| Compound | Case | Method | Result |
|---|---|---|---|
| the gas-phase reaction SiMe2(OMe)2 → SiHMe2(OMe) + HCHO | - | PBE0-D3(BJ) | size of the imaginary frequency along the reaction coordinate at the transition state 411 cm⁻¹; breaking C-H bond length in the transition state 1.437 angstrom; breaking Si-O bond length in the transition state 2.228 angstrom; transition-state Si-H bond length (bond being formed) 1.613 angstrom |
| gas-phase reaction SiF4 + NH3 → SiF3(NH2) + HF | - | PBE0-D3(BJ) | size of the imaginary frequency along the reaction coordinate at the transition state 741 cm⁻¹; breaking N-H bond length in the transition state 1.279 angstrom; breaking Si-F bond length in the transition state 2.072 angstrom; transition-state F-H bond length (bond being formed) 1.140 angstrom; transition-state Si-N bond length (bond being formed) 1.799 angstrom |
| gas-phase reaction SnH3(OEt) → SnH2 + EtOH | - | PBE0-D3(BJ) | size of the imaginary frequency along the reaction coordinate at the transition state 1372 cm⁻¹; breaking Sn-H bond length in the transition state 1.764 angstrom; breaking Sn-O bond length in the transition state 2.156 angstrom; transition-state O-H bond length (bond being formed) 1.486 angstrom |
| gas-phase reaction CH3NC(CH3)NCO → CH3NCCH2 + NHCO | - | ωB97M-V | imaginary-mode wavenumber at the first-order saddle point, sign dropped 837 cm⁻¹; C-H bond length in the transition state (breaking bond) 1.273 angstrom; C-N bond length in the transition state (breaking bond) 3.02 angstrom; forming N-H bond distance at the TS 1.44 angstrom |
| gas-phase reaction Zr(NiPr2)(OMe)3 → Zr(NHiPr)(OMe)3 + propene | - | PBE0-D3(BJ) | size of the imaginary frequency along the reaction coordinate at the transition state 940 cm⁻¹; breaking C-H bond length in the transition state 1.721 angstrom; breaking N-C bond length in the transition state 1.553 angstrom; transition-state N-H bond length (bond being formed) 1.145 angstrom |
| gas-phase reaction AlH2Et → AlH3 + C2H4 | - | PBE0-D3(BJ) | size of the imaginary frequency along the reaction coordinate at the transition state 686 cm⁻¹; breaking C-H bond length in the transition state 1.760 angstrom; breaking Al-C bond length in the transition state 2.149 angstrom; transition-state Al-H bond length (bond being formed) 1.660 angstrom |
| gas-phase reaction Ti(NEt2)4 + H2 → TiH(NEt2)3 + HNEt2 | - | PBE0-D3(BJ) | size of the imaginary frequency along the reaction coordinate at the transition state 1144 cm⁻¹; H···H separation in the TS geometry for the bond undergoing cleavage 1.024 angstrom; breaking Ti-N bond length in the transition state 2.135 angstrom; transition-state N-H bond length (bond being formed) 1.312 angstrom; transition-state Ti-H bond length (bond being formed) 2.071 angstrom |
| the gas-phase reaction AlMe2(tBu) → AlHMe2 + Me2C=CH2 | - | PBE0-D3(BJ) | size of the imaginary frequency along the reaction coordinate at the transition state 756 cm⁻¹; breaking C-H bond length in the transition state 1.664 angstrom; breaking Al-C bond length in the transition state 2.156 angstrom; transition-state Al-H bond length (bond being formed) 1.678 angstrom |
| gas-phase reaction Zn(C2H5)(acac) → ZnH(acac) + C2H4 | acac: acetylacetonate | PBE0-D3(BJ) | imaginary-mode wavenumber at the first-order saddle point, sign dropped 809 cm⁻¹; C-H bond length in the transition state (breaking bond) 1.665 angstrom; Zn-C bond length in the transition state (breaking bond) 2.096 angstrom; forming Zn-H bond distance at the TS 1.671 angstrom |
| the gas-phase reaction B(NEtMe)3 + HF → BF(NEtMe)2 + HNEtMe | - | PBE0-D3(BJ) | size of the imaginary frequency along the reaction coordinate at the transition state 391 cm⁻¹; breaking F-H bond length in the transition state 1.427 angstrom; breaking B-N bond length in the transition state 1.582 angstrom; transition-state N-H bond length (bond being formed) 1.095 angstrom; transition-state B-F bond length (bond being formed) 2.101 angstrom |
| gas-phase reaction NbCl5 + HF → NbFCl4 + HCl | - | PBE0-D3(BJ) | size of the imaginary frequency along the reaction coordinate at the transition state 623 cm⁻¹; breaking F-H bond length in the transition state 1.203 angstrom; breaking Nb-Cl bond length in the transition state 2.642 angstrom; transition-state Cl-H bond length (bond being formed) 1.502 angstrom; transition-state Nb-F bond length (bond being formed) 2.081 angstrom |
| gas-phase reaction Sc(NEtMe)3 + H2O → Sc(NEtMe)2(OH) + HNEtMe | - | ωB97M-V | size of the imaginary frequency along the reaction coordinate at the transition state 137 cm⁻¹; breaking O-H bond length in the transition state 1.049 angstrom; breaking Sc-N bond length in the transition state 2.116 angstrom; transition-state N-H bond length (bond being formed) 1.640 angstrom; transition-state Sc-O bond length (bond being formed) 2.219 angstrom |
| gas-phase reaction GaMe2(StBu) → GaMe2(SH) + Me2C=CH2 | - | PBE0-D3(BJ) | size of the imaginary frequency along the reaction coordinate at the transition state 852 cm⁻¹; breaking C-H bond length in the transition state 1.216 angstrom; breaking S-C bond length in the transition state 2.852 angstrom; transition-state S-H bond length (bond being formed) 1.896 angstrom |
| the gas-phase reaction Mo(NMe2)4 → MoH(NMe2)3 + MeN=CH2 | - | PBE0-D3(BJ) | size of the imaginary frequency along the reaction coordinate at the transition state 644 cm⁻¹; breaking C-H bond length in the transition state 1.662 angstrom; breaking Mo-N bond length in the transition state 1.950 angstrom; transition-state Mo-H bond length (bond being formed) 1.723 angstrom |
| the gas-phase reaction Cd(OiPr)2 → Cd(OH)(OiPr) + propene | - | PBE0-D3(BJ) | size of the imaginary frequency along the reaction coordinate at the transition state 1253 cm⁻¹; breaking C-H bond length in the transition state 1.598 angstrom; breaking O-C bond length in the transition state 1.637 angstrom; transition-state O-H bond length (bond being formed) 1.107 angstrom |
| gas-phase reaction SiH2(NMe2)2 → SiH(NMe2) + HNMe2 | - | PBE0-D3(BJ) | size of the imaginary frequency along the reaction coordinate at the transition state 1516 cm⁻¹; breaking Si-H bond length in the transition state 1.615 angstrom; breaking Si-N bond length in the transition state 1.900 angstrom; transition-state N-H bond length (bond being formed) 1.390 angstrom |